First-principles data

With HSE06 hybrid DFT, we obtain for InN6ScW2 (Pm, No. 6) (-3% isotropic strain within the (100) plane) a calculated smallest direct gap of 2.577 eV, an energy relative to the unstrained cell of 18.71 meV/atom and a mean in-plane stress, positive in tension of -7.064 GPa. With r2SCAN0, we obtain for NaYW2O8 (I-4) (on the lattice of NaBiW2O8) a calculated smallest direct gap of 6.673 eV. Calculations on AlGa2InP4 (P-4m2, No. 115) with HSE06 hybrid DFT yield a calculated smallest direct gap of 2.176 eV. With mBJ, we obtain for β-As2Te3 (R-3m) (-3% uniaxial strain along [0001]) a calculated smallest direct gap of 0.192 eV. When unstrained As2Te3 (C2/m) is measured, the band gap is 1.0 eV (298 K). With HISS, we obtain for Sc4In2GaN7 (R3m) a calculated smallest direct gap of 3.349 eV. Calculations on BaN8OSi6 (Imm2, No. 44) (6 GPa) with HSE06 hybrid DFT yield a calculated smallest direct gap of 5.707 eV. With optB88-vdW, we obtain for At2Cd (R-3m, No. 166) a calculated smallest direct gap of 1.467 eV. With r2SCAN+D4, we obtain for pyroxene-type BiGaO3 (uniaxial strain ε = +1.2% along [001]) a calculated smallest direct gap of 2.462 eV. Calculations on MgSe (P42/mnm, No. 136) with HSE06 hybrid DFT yield a calculated smallest direct gap of 3.642 eV. Experiment gives MgSe (zinc blende, F-43m) a band gap of 4.05 eV (300 K). With HSE06 hybrid DFT, we obtain for Sr2ZnO3 (Immm) a calculated smallest direct gap of 3.890 eV. With HSE06 hybrid DFT, we obtain for B2NbO6Rb (R-3, No. 148) (in the unit cell of KB2NbO6) a calculated smallest direct gap of 4.136 eV. Calculations on KO2RbTl2 (Cm, No. 8) with PBEsol+D3 yield a calculated smallest direct gap of 1.659 eV. With HSE06 hybrid DFT, we obtain for CGeSi2 (I-42d, No. 122) (-0.75% isotropic strain within the (001) plane) a calculated smallest direct gap of 1.253 eV. With HSE06 hybrid DFT, we obtain for AlAs2Ga3P2 (Fmm2, No. 42) (+5.4% [010]/[001] shear strain) a calculated smallest direct gap of 1.896 eV. Calculations on ilmenite CdO3Sn (R-3, No. 148) (uniaxial strain ε = -0.75% along [11-20]) with DD-r2SCANH yield a calculated smallest direct gap of 3.828 eV. In experiments on unstrained CdO3Sn (ilmenite, R-3), the band gap is 3.07 eV. With HSE06 hybrid DFT, we obtain for Al5InP6 (R3, No. 146) (in the unit cell of InGa5P6) a calculated smallest direct gap of 2.961 eV.